{"compound": "α-cristobalite SiO2(101) surface with 4.9 single silanols/nm²", "system": "etch step (*O)SiF3 + HF(g) + NH3(g) → *OH + NH3(g) + SiF4(g) (HF breaking the last Si-O back bond, with NH3 as the proton's relay), simulation cell of 1.63 nm²", "method": "r²SCAN+rVV10", "interatomic distance between the newly bonded O and H atoms in the product [Å]": 0.96}